Computed values

- clean Ge(111)-2×2 with adatoms, reaction NH3(g) → NH2* + H* (dissociative adsorption; NH2 goes to the Ge adatom and H to the Ge rest atom) at an adatom and the nearest rest atom (bare Ge and bare Ge), 1.66 nm² cell: r2SCAN+rVV10 d(N–Ge) at the TS (bond formed) 1.97 Å, d(H–Ge) at the TS (bond formed) 1.70 Å, d(N–H) at the TS (bond cleaved) 1.53 Å, lower limit of the transition-state imaginary frequency 957 cm-1